r²SCAN run on GaZnAl4 (P4/mmm) finished: density = 4.248 g cm⁻³, average distance from each atom to its closest neighbor = 2.796 Å, a-axis length = 2.834 Å, c = 11.83 Å, mean distance between the Al site and its first-shell neighbors = 2.860 Å
HSE12s run on ZrSc2N3 (Immm), -1.5% axial strain in the [010] direction finished: softest optical mode frequency at q = 0 (negative if unstable) = 223.2 1/cm
GGA-PBEsol run on GaCoLaCa (F-43m) (remark: not the ground state) finished: C12 = 39.43 GPa, C44 = 22.29 GPa, highest spin magnetic moment among all atomic sites = 1.065 Bohr magnetons, Poisson's ratio (Hill) = 0.330, polycrystalline longitudinal sound velocity = 3.600 km/s, aggregate shear-wave velocity VS = 1.815 km/s
PET-OMat-S+D3(BJ) (machine-learned potential) run on CuCsTe (P63/mmc) (remark: without LO-TO splitting) finished: highest phonon wavenumber at q = 0 (without LO–TO splitting) = 168 1/cm
r²SCAN run on CsBrF2 (Pnnm) (remark: doubtful) finished: average electron effective mass = 2.47 m_0
GGA-PBEsol run on NiSbSe (Pmn21) (remark: without LO-TO splitting) finished: highest phonon wavenumber at q = 0 (without LO–TO splitting) = 237 1/cm
GGA-PBEsol run on Ga2PdRu (Fm-3m) finished: incompressibility = 196 GPa
r2SCAN+rVV10 run on Cd5STe4 (I-4) finished: ΔHf = -0.6 eV/atom